At the r²SCAN + spin-orbit coupling level, conduction electrons in Zr$_2$TiSe$_6$ (C2/m) (remark: The undoped crystal's own electrons and holes change the coefficient by 10 μV/K or more up to 10¹⁹ per cm³ at 300 K, up to 10²⁰ at 600 K and up to 10²⁰ at 900 K, and the second set's often at heavier doping and lower temperature too. Those values, of which some even have their sign reversed, hang on the gap, and on giving electrons and holes the same relaxation time. r2SCAN usually makes a gap too narrow. HSE06 gives these bands a gap of 0.47 eV) shows a thermopower at 300 K for a doping level of 1e+18 cm⁻³ of 18 uV/K, a thermopower at 300 K for a doping level of 1e+19 cm⁻³ of -285 uV/K, a thermopower at 300 K for a doping level of 1e+20 cm⁻³ of -208 uV/K and a thermopower at 300 K for a doping level of 1e+21 cm⁻³ of -71 uV/K.

At the r²SCAN + spin-orbit coupling level, free holes in LaAuGe (P6$_3$mc) (remark: The undoped crystal's own electrons and holes change the coefficient by 10 μV/K or more up to 10²⁰ per cm³ at 300 K, up to 10²⁰ at 600 K and up to 10²¹ at 900 K, and the second set's often at heavier doping and lower temperature too. Those values, of which some even have their sign reversed, hang on the overlap, and on giving electrons and holes the same relaxation time. r2SCAN can close a real gap) shows a thermopower at 300 K for a doping level of 1e+18 cm⁻³ of -8 uV/K, a thermopower at 300 K for a doping level of 1e+19 cm⁻³ of -8 uV/K, a thermopower at 300 K for a doping level of 1e+20 cm⁻³ of -6 uV/K and a thermopower at 300 K for a doping level of 1e+21 cm⁻³ of 12 uV/K.

At the HSE06 + spin-orbit coupling level, free holes in BaAs$_2$O$_6$ (P$\bar{3}$1m) shows a thermopower at 300 K for a doping level of 1e+18 cm⁻³ of 777 uV/K, a thermopower at 300 K for a doping level of 1e+19 cm⁻³ of 578 uV/K, a thermopower at 300 K for a doping level of 1e+20 cm⁻³ of 380 uV/K and a thermopower at 300 K for a doping level of 1e+21 cm⁻³ of 186 uV/K.

At the HSE06 + spin-orbit coupling level, free holes in Sr$_3$V$_2$O$_8$ (strontium orthovanadate) (R$\bar{3}$m) shows a thermopower at 300 K for a doping level of 1e+18 cm⁻³ of 747 uV/K, a thermopower at 300 K for a doping level of 1e+19 cm⁻³ of 549 uV/K, a thermopower at 300 K for a doping level of 1e+20 cm⁻³ of 352 uV/K and a thermopower at 300 K for a doping level of 1e+21 cm⁻³ of 167 uV/K.

According to r²SCAN + spin-orbit coupling, conduction electrons in LaCuSn (P6$_3$/mmc) (remark: The undoped crystal's own electrons and holes change the coefficient by 10 μV/K or more up to 10²¹ per cm³ at 300 K, up to 10²¹ at 600 K and up to 10²¹ at 900 K, and the second set's often at heavier doping and lower temperature too. Those values hang on the overlap, and on giving electrons and holes the same relaxation time. r2SCAN can close a real gap. HSE06 gives these bands no gap) has a thermopower at 300 K for a doping level of 1e+18 cm⁻³ of -12 uV/K, a thermopower at 300 K for a doping level of 1e+19 cm⁻³ of -12 uV/K, a thermopower at 300 K for a doping level of 1e+20 cm⁻³ of -12 uV/K and a thermopower at 300 K for a doping level of 1e+21 cm⁻³ of -9 uV/K.

At the HSE06 + spin-orbit coupling level, conduction electrons in NbCoSn half-Heusler shows a thermopower at 300 K for a doping level of 1e+18 cm⁻³ of -586 uV/K, a thermopower at 300 K for a doping level of 1e+19 cm⁻³ of -389 uV/K, a thermopower at 300 K for a doping level of 1e+20 cm⁻³ of -199 uV/K and a thermopower at 300 K for a doping level of 1e+21 cm⁻³ of -64 uV/K.

At the HSE06 + spin-orbit coupling level, electrons in MgSnP2 (I-42d) shows a thermopower at 300 K for a doping level of 1e+18 cm⁻³ of -265 uV/K, a thermopower at 300 K for a doping level of 1e+19 cm⁻³ of -104 uV/K, a thermopower at 300 K for a doping level of 1e+20 cm⁻³ of -91 uV/K and a thermopower at 300 K for a doping level of 1e+21 cm⁻³ of -62 uV/K.

According to HSE06 + spin-orbit coupling, free holes in BaAg$_2$SnTeS$_3$ (P1) has a thermopower at 300 K for a doping level of 1e+18 cm⁻³ of 396 uV/K, a thermopower at 300 K for a doping level of 1e+19 cm⁻³ of 206 uV/K and a thermopower at 300 K for a doping level of 1e+20 cm⁻³ of 67 uV/K.